First-principles data

NbTe2 [P-6m2], -1% uniaxial strain along [1-100] / rVV10 / electronic DOS in a window of about ±0.4 eV centered on the Fermi energy 0.814 states/eV per atom / strain energy Es 0.587 meV/atom / tension-positive uniaxial stress -0.810 GPa
platinum bismuth antimonide (Pt3BiSb2) [Cmcm] / SOGGA11 / electronic DOS in a window of about ±0.4 eV centered on the Fermi energy 0.451 states/eV per atom
Zr-Mn-Ga-Pb compound ZrMn6GaPb5 [P-6m2], at the lattice parameters of ZrMn6GaGe5 / DFT-HSE06 / electronic DOS in a window of about ±0.4 eV centered on the Fermi energy 0.343 states/eV per atom / near-EF spin polarization -31.83 % / highest spin magnetic moment among all atomic sites 3.876 μB
iron cobalt silicide (Fe3Co4Si) [P4/mmm] / DFT-r2SCAN / electronic DOS in a window of about ±0.4 eV centered on the Fermi energy 0.387 states/eV per atom / near-EF spin polarization -25.88 % / highest spin magnetic moment among all atomic sites 3.100 μB